Crystal, Space group, Theory, Result, expt.
D019 Ir3Mo, -, r2SCAN meta-GGA, crystal density 19.42 g/cm^3; E_hull (compound itself excluded from the hull) -68 meV atom⁻¹; crystal binding energy relative to isolated atoms 7.11 eV atom⁻¹; DOS at EF 0.53 per eV per atom, -
Al16Rh7Ti6, Fm-3m, r2SCAN meta-GGA, crystal density 5.47 g/cm^3; E_hull (compound itself excluded from the hull) 19 meV atom⁻¹; crystal binding energy relative to isolated atoms 5.07 eV atom⁻¹; DOS at EF 0.54 per eV per atom, -
Nb2N3, Pnma, r2SCAN meta-GGA, crystal density 7.57 g/cm^3; E_hull (compound itself excluded from the hull) 13 meV atom⁻¹; crystal binding energy relative to isolated atoms 6.57 eV atom⁻¹; DOS at EF 0.24 per eV per atom, -
Ni6TaTi, P-6m2, r2SCAN meta-GGA, crystal density 10.30 g/cm^3; E_hull (compound itself excluded from the hull) 11 meV atom⁻¹; crystal binding energy relative to isolated atoms 5.46 eV atom⁻¹; DOS at EF 0.43 per eV per atom, -
Ti4GeSb2, I4/mcm, r2SCAN meta-GGA, crystal density 6.33 g/cm^3; E_hull (compound itself excluded from the hull) 39 meV atom⁻¹; crystal binding energy relative to isolated atoms 4.57 eV atom⁻¹; DOS at EF 0.77 per eV per atom, -
Li2FePd3, Cmmm, r2SCAN meta-GGA, crystal density 8.08 g/cm^3; E_hull (compound itself excluded from the hull) -1 meV atom⁻¹; crystal binding energy relative to isolated atoms 3.69 eV atom⁻¹; DOS at EF 0.30 per eV per atom, -
FeCo3La4O12, P-1, r2SCAN meta-GGA, crystal density 7.21 g/cm^3; E_hull (compound itself excluded from the hull) -1 meV atom⁻¹; crystal binding energy relative to isolated atoms 6.06 eV atom⁻¹, -
ZnAl2S4, Fd-3m, r²SCAN+rVV10, crystal density 3.30 g/cm^3; E_hull (compound itself excluded from the hull) -39 meV atom⁻¹; crystal binding energy relative to isolated atoms 4.29 eV atom⁻¹, "density = 3.306 g/cm³ (spinel, calculated from lattice parameter)"
Bi8PtSi7O28, P1, r2SCAN meta-GGA, crystal density 6.84 g/cm^3; E_hull (compound itself excluded from the hull) 96 meV atom⁻¹; crystal binding energy relative to isolated atoms 5.13 eV atom⁻¹, -
ordered CuIn0.5Al0.5Se1.5S0.5, P1, r²SCAN+rVV10, crystal density 5.10 g/cm^3; E_hull (compound itself excluded from the hull) 23 meV atom⁻¹; crystal binding energy relative to isolated atoms 3.90 eV atom⁻¹, -
BiRbGeS4, P21/c, r2SCAN meta-GGA, crystal density 4.16 g/cm^3; E_hull (compound itself excluded from the hull) -15 meV atom⁻¹; crystal binding energy relative to isolated atoms 3.42 eV atom⁻¹, "BiRbGeS4 (monoclinic): density = 4.287 g/cm³ (153 K, calculated from X-ray cell)"
Hf16Sc7AgN16, Fmmm, r2SCAN meta-GGA, crystal density 10.32 g/cm^3; E_hull (compound itself excluded from the hull) 219 meV atom⁻¹; crystal binding energy relative to isolated atoms 6.72 eV atom⁻¹; DOS at EF 0.44 per eV per atom, -
gallium leucite (GaKSi2O6), -, r²SCAN+rVV10, crystal density 2.95 g/cm^3; E_hull (compound itself excluded from the hull) 7 meV atom⁻¹; crystal binding energy relative to isolated atoms 5.80 eV atom⁻¹, -
SrAu10Zn2, Fmmm, r2SCAN meta-GGA, crystal density 14.91 g/cm^3; E_hull (compound itself excluded from the hull) 19 meV atom⁻¹; crystal binding energy relative to isolated atoms 3.29 eV atom⁻¹; DOS at EF 0.27 per eV per atom, -
Cu4Sc2CaSi4, Immm, r2SCAN meta-GGA, crystal density 4.80 g/cm^3; E_hull (compound itself excluded from the hull) 6 meV atom⁻¹; crystal binding energy relative to isolated atoms 4.61 eV atom⁻¹; DOS at EF 0.28 per eV per atom, -
hexavanadium tridecaoxide (V6O13), C2/m, r2SCAN meta-GGA, crystal density 3.95 g/cm^3; E_hull (compound itself excluded from the hull) -11 meV atom⁻¹; crystal binding energy relative to isolated atoms 6.01 eV atom⁻¹; DOS at EF 0.23 per eV per atom, density = 3.91 g/cm³
Sc2BaO4, C2/c, r2SCAN meta-GGA, crystal density 4.94 g/cm^3; E_hull (compound itself excluded from the hull) -1 meV atom⁻¹; crystal binding energy relative to isolated atoms 6.67 eV atom⁻¹, -
hexagonal lanthanum oxysulfide, P-3m1, r2SCAN meta-GGA, crystal density 5.72 g/cm^3; E_hull (compound itself excluded from the hull) -121 meV atom⁻¹; crystal binding energy relative to isolated atoms 6.75 eV atom⁻¹, density = 5.87 g/cm³ (293 K)
Mo2Sc2C3, C2/m, r2SCAN meta-GGA, crystal density 5.79 g/cm^3; crystal binding energy relative to isolated atoms 6.55 eV atom⁻¹; DOS at EF 0.323 per eV per atom, -
Zr5NaTe10, P-1, r²SCAN+rVV10, crystal density 5.73 g/cm^3; E_hull (compound itself excluded from the hull) 5 meV atom⁻¹; crystal binding energy relative to isolated atoms 4.58 eV atom⁻¹; DOS at EF 0.36 per eV per atom, -
perovskite calcium zirconium sulfide, -, r²SCAN+rVV10, crystal density 3.44 g/cm^3; E_hull (compound itself excluded from the hull) 18 meV atom⁻¹; crystal binding energy relative to isolated atoms 5.53 eV atom⁻¹, -
Al2Ga2La, I4/mmm, r2SCAN meta-GGA, crystal density 5.44 g/cm^3; E_hull (compound itself excluded from the hull) -17 meV atom⁻¹; crystal binding energy relative to isolated atoms 3.91 eV atom⁻¹; DOS at EF 0.45 per eV per atom, -
Ta4SrO11, P6322, r²SCAN+rVV10, crystal density 7.87 g/cm^3; E_hull (compound itself excluded from the hull) -11 meV atom⁻¹; crystal binding energy relative to isolated atoms 7.43 eV atom⁻¹, -
PbRh2Gd2, Cmmm, r²SCAN+rVV10, crystal density 10.80 g/cm^3; E_hull (compound itself excluded from the hull) 19 meV atom⁻¹; crystal binding energy relative to isolated atoms 5.39 eV atom⁻¹; DOS at EF 0.61 per eV per atom, -